1. NiGeO3 in R-3, at 300 K: r2SCAN+U lattice thermal conductivity 18 W/m·K, monoisotopic lattice thermal conductivity 19 W/m·K, phonon thermal conductivity for a grain size of 100 nm 9.8 W/m·K, phonon thermal diffusivity 5.8 mm²/s, constant-volume volumetric heat capacity ρc_v 3.12 MJ/(m³ K), mode-heat-capacity-weighted average anharmonic linewidth as a percentage of frequency 1.2
2. BiSr<sub>4</sub>O<sub>7</sub> in P2<sub>1</sub>, for T = 300 K: r²SCAN lattice thermal conductivity 1.5 W/m·K, monoisotopic lattice thermal conductivity 1.5 W/m·K, phonon thermal conductivity for a grain size of 100 nm 1.2 W/m·K, phonon thermal diffusivity 0.67 mm²/s, constant-volume volumetric heat capacity ρc_v 2.21 MJ/(m³ K), mode-heat-capacity-weighted average anharmonic linewidth as a percentage of frequency 5.2
3. RaAl4S7 in Pmn21, at 300 K: r²SCAN a-axis lattice thermal conductivity 1.0 W/m·K, phonon thermal conductivity along b 1.4 W/m·K, lattice thermal conductivity along [001] 1.9 W/m·K
4. BiAlO3 in Pcca, at 600 K: r²SCAN a-axis lattice thermal conductivity 3.3 W/m·K, phonon thermal conductivity along b 2.4 W/m·K, lattice thermal conductivity along [001] 1.5 W/m·K
5. NbCoCa<sub>2</sub>O<sub>6</sub> in P2<sub>1</sub>/c, for T = 300 K: r2SCAN+U a-axis lattice thermal conductivity 8.1 W/m·K, phonon thermal conductivity along b 7.6 W/m·K, lattice thermal conductivity along [001] 8.0 W/m·K
6. Cr<sub>2</sub>MnNa<sub>2</sub>Se<sub>6</sub> in C2/m, for T = 600 K: r²SCAN a-axis lattice thermal conductivity 2.4 W/m·K, phonon thermal conductivity along b 2.0 W/m·K, lattice thermal conductivity along [001] 0.72 W/m·K
7. InTe<sub>2</sub>Se in P2<sub>1</sub>/m, for T = 300 K: r2SCAN+rVV10 (remark: metallic, and in good metals electrons carry most of the heat; the lattice part leaves out scattering by electrons, so may be too high) lattice thermal conductivity 1.6 W/m·K, monoisotopic lattice thermal conductivity 1.6 W/m·K, phonon thermal conductivity for a grain size of 100 nm 1.4 W/m·K, phonon thermal diffusivity 1.2 mm²/s, constant-volume volumetric heat capacity ρc_v 1.36 MJ/(m³ K), mode-heat-capacity-weighted average anharmonic linewidth as a percentage of frequency 2.9
8. MnMgF<sub>4</sub> in P2<sub>1</sub>/c, for T = 300 K: r2SCAN+U a-axis lattice thermal conductivity 6.2 W/m·K, phonon thermal conductivity along b 5.8 W/m·K, lattice thermal conductivity along [001] 6.9 W/m·K